DFT results

Hg2SnSiAs4 in Fmm2 | BEEF-vdW | N(E) within ~0.4 eV of EF: 0.195 states/eV per atom
Nb₂Pd₉Bi in No. 123, neutral point defect V_Nb, 24-site supercell | r²SCAN+rVV10 | N(E) within ~0.4 eV of EF: 0.433 states/eV per atom
Y₃Ir₂Pd in No. 65, point defect Co_Ir, x_Co = 12.5% | HSE06 hybrid DFT | N(E) within ~0.4 eV of EF: 0.380 states/eV per atom | DOS spin polarization near EF: 0.47 % | net spin magnetic moment per cell: 1.258 μ_B | largest local magnetic moment (spin contribution): 1.859 μ_B
Rh₂Al₃ in No. 164 | r2SCAN meta-GGA | N(E) within ~0.4 eV of EF: 0.491 states/eV per atom
La₆InGe₂ in No. 189 | HSE06 hybrid DFT | N(E) within ~0.4 eV of EF: 0.821 states/eV per atom
In3TiSn2O6 in C2/m | DFT-LDA | N(E) within ~0.4 eV of EF: 0.278 states/eV per atom | largest local magnetic moment (spin contribution): 0.538 μ_B
Ba₄GeP in No. 123, neutral point defect V_Ge, 24-site supercell | DFT (PBEsol) (remark: doubtful: the average over energy may be far from the value at the Fermi level itself, and can even change the other way) | N(E) within ~0.4 eV of EF: 0.809 states/eV per atom
Au₆AgIn₂Sb in No. 8, point defect Pb_In (10-fold site), 1/6 substitution | mBEEF | N(E) within ~0.4 eV of EF: 0.297 states/eV per atom
A15 Ta₃Au, point defect Sc_Ta, x_Sc = 8.33% | r²SCAN+SOC | N(E) within ~0.4 eV of EF: 0.900 states/eV per atom
A15 Nb₃Pt, point defect Ca_Nb, 1/24 substitution | HSE06 hybrid DFT | N(E) within ~0.4 eV of EF: 0.710 states/eV per atom
ZrTi₃Pd₁₂ in No. 123, neutral point defect V_Pd (site 3 of 5), 32-site supercell | v2-sregTM | N(E) within ~0.4 eV of EF: 0.826 states/eV per atom
Pt3PdTe8 in C2/m, I substituting for Te (site 1 of 3), 1 in 24 | r2SCAN meta-GGA | N(E) within ~0.4 eV of EF: 0.389 states/eV per atom